1. α-Sn: CHGNet 0.3.0 (machine-learned potential) single-crystal elastic constant C11 38.13 GPa, single-crystal elastic constant C12 44.75 GPa, single-crystal elastic constant C44 -9.76 GPa; vs observed: C11 69 GPa (semiconducting form), C12 29.3 GPa (semiconducting form), C44 36 GPa (gray tin (α), single crystal)
2. B2 NbRu [Pm3̄m, no. 221]: PBEsol (remark: doubtful: the cell is unstable against strain in DFT) single-crystal elastic constant C11 155.9 GPa, single-crystal elastic constant C12 306.2 GPa, single-crystal elastic constant C44 75.84 GPa
3. LiVS₃ [R3c, no. 161]: PET-MAD-S 1.6 (machine-learned potential) single-crystal elastic constant C11 82.37 GPa, single-crystal elastic constant C12 26.43 GPa, single-crystal elastic constant C13 24.00 GPa, single-crystal elastic constant C33 73.24 GPa, single-crystal elastic constant C44 -5.91 GPa
4. PbCdGeTe₄ [I4̄, no. 82]: PET-MAD-S 1.6 (machine-learned potential) single-crystal elastic constant C11 22.15 GPa, single-crystal elastic constant C12 6.76 GPa, single-crystal elastic constant C13 13.09 GPa, single-crystal elastic constant C33 12.54 GPa, single-crystal elastic constant C44 3.09 GPa
5. In4Ga3N6As [R3m]: PET-OMat-S (machine-learned potential) single-crystal elastic constant C11 175.8 GPa, single-crystal elastic constant C12 76.56 GPa, single-crystal elastic constant C13 34.22 GPa, single-crystal elastic constant C33 95.85 GPa, single-crystal elastic constant C44 -35.15 GPa
6. Ba₂Ag₂CTe [P6̄m2, no. 187]: PET-OMAD-S (machine-learned potential) single-crystal elastic constant C11 39.21 GPa, single-crystal elastic constant C12 115.0 GPa, single-crystal elastic constant C13 22.37 GPa, single-crystal elastic constant C33 48.44 GPa, single-crystal elastic constant C44 20.47 GPa
7. CaSnO₂ [P4mm, no. 99]: rev-vdW-DF2 (remark: doubtful: the cell is unstable against strain in DFT) single-crystal elastic constant C11 70.72 GPa, single-crystal elastic constant C12 76.51 GPa, single-crystal elastic constant C13 21.69 GPa, single-crystal elastic constant C33 23.55 GPa, single-crystal elastic constant C44 5.81 GPa
8. Pd₂In₇Sn₃ [P3m1, no. 156]: PET-OMat-S (machine-learned potential) single-crystal elastic constant C11 58.84 GPa, single-crystal elastic constant C12 44.10 GPa, single-crystal elastic constant C13 39.71 GPa, single-crystal elastic constant C33 53.38 GPa, single-crystal elastic constant C44 13.73 GPa
9. LaNbSe₄ [P4̄m2, no. 115]: MACE-MPA-0 (machine-learned potential) (remark: doubtful) single-crystal elastic constant C11 79.27 GPa, single-crystal elastic constant C12 61.93 GPa, single-crystal elastic constant C13 51.66 GPa, single-crystal elastic constant C33 137.7 GPa, single-crystal elastic constant C44 6.35 GPa
10. NiAu2CdZn4 [R-3m]: MACE-MPA-0 (machine-learned potential) single-crystal elastic constant C11 155.2 GPa, single-crystal elastic constant C12 94.72 GPa, single-crystal elastic constant C13 70.74 GPa, single-crystal elastic constant C33 138.4 GPa, single-crystal elastic constant C44 7.90 GPa
11. rock-salt VH: PBEsol (remark: doubtful: the cell is unstable against strain in DFT) single-crystal elastic constant C11 199.8 GPa, single-crystal elastic constant C12 221.9 GPa, single-crystal elastic constant C44 -27.27 GPa
12. ThLa [Pm-3m]: PET-OMat-S (machine-learned potential) (remark: doubtful: the cell is unstable against strain in DFT) single-crystal elastic constant C11 7.95 GPa, single-crystal elastic constant C12 45.17 GPa, single-crystal elastic constant C44 19.20 GPa
13. Pd2NiGe2Si [P-4m2]: SevenNet-l3i5 (machine-learned potential) single-crystal elastic constant C11 162.2 GPa, single-crystal elastic constant C12 173.1 GPa, single-crystal elastic constant C13 141.2 GPa, single-crystal elastic constant C33 160.6 GPa, single-crystal elastic constant C44 17.29 GPa
14. TaWAl₆ [P4/mmm, no. 123]: PET-OMat-S (machine-learned potential) single-crystal elastic constant C11 124.6 GPa, single-crystal elastic constant C12 131.0 GPa, single-crystal elastic constant C13 113.8 GPa, single-crystal elastic constant C33 151.9 GPa, single-crystal elastic constant C44 89.54 GPa
15. Hf₃N₄ [Fd3̄m, no. 227]: PBEsol (remark: doubtful) single-crystal elastic constant C11 331.3 GPa
16. GdScO₃ [P3m1, no. 156]: SevenNet-0 (machine-learned potential) single-crystal elastic constant C11 204.9 GPa, single-crystal elastic constant C12 156.5 GPa, single-crystal elastic constant C13 79.23 GPa, single-crystal elastic constant C33 134.7 GPa, single-crystal elastic constant C44 56.38 GPa